| Compound | Symmetry | Theory | Remark | Result |
|---|---|---|---|---|
| Ta2ZnAl | Amm2 | r²SCAN+SOC | - | density of states within about 0.2 eV of the Fermi level 0.436 states/eV per atom; mean Fermi velocity 3.999 10⁵ m/s |
| Ti2TaMo2 | R-3m | MS0 | doubtful: it includes the strain energy of another functional's geometry | formation energy -0.14 eV per atom |